DFT results

Ag5In3 in P3m1 was studied in r²SCAN, where its density of states N(E) averaged over approximately E_F ± 0.4 eV equals 0.316 states/eV per atom.
Within MS1, a neutral native Pd interstitial (Pd_i) in Ba4PdSeI2 in P2/m (32-atom cell, chemical potentials of the pure elements) (remark: doubtful: it includes the strain energy of another functional's geometry) is found to have an E_f of -0.29 eV.
Within DFT-LDA, RbUCuS3 in Cmcm is found to have a density of states N(E) averaged over approximately E_F ± 0.4 eV of 1.050 states/eV per atom, a spin polarisation in the vicinity of the Fermi level of 95.46 % and a largest on-site spin moment of 1.757 μ_B.
Within r2SCAN+rVV10, YNi4Ga6 in P-6m2 is found to have a density of states N(E) averaged over approximately E_F ± 0.4 eV of 0.364 states/eV per atom.
Within HSE, the (001) surface of ordered Si0.5Ge0.5 in P4122 (12.5 Å thick hydrogen-passivated film) is found to have an electron affinity of 3.47 eV.
Within r²SCAN, the (010) surface of HfAu5 in Cmmm (6.0 Å slab) is found to have an E_surf of 1.04 J/m².
The (100) surface of SrRu2SiP in I4mm (6.2 Å slab) was studied in BEEF-vdW (remark: doubtful: it includes the strain energy of another functional's geometry), where its E_surf equals 1.69 J/m².
The (110) surface of CaYPt2 in P4/mmm (4.9 Å slab) was studied in r²SCAN, where its mean nearest-neighbour (NN) spacing equals 2.801 Å, its distance between the top and bottom atomic planes of the slab equals 2.609 Å and its minimum interatomic distance equals 2.759 Å.
CrIr8 in I4/mmm was studied in r2SCAN+rVV10+SOC, where its density of states N(E) averaged over approximately E_F ± 0.4 eV equals 0.819 states/eV per atom.
Within r2SCAN+D3(BJ), NaHf2VF11 in C2/m is found to have a largest on-site spin moment of 2.426 μ_B.
Within HISS, a Nb substitutional on Ti (Nb_Ti) (12-fold site) in TiW in R3 (1 of 16 replaced) is found to have a density of states N(E) averaged over approximately E_F ± 0.4 eV of 0.512 states/eV per atom.
A Ge substitutional on Al (Ge_Al) in MgAu4Zn2Al in R-3m (1 of 4 replaced) was studied in r²SCAN, where its substitutional energy equals 1.53 eV.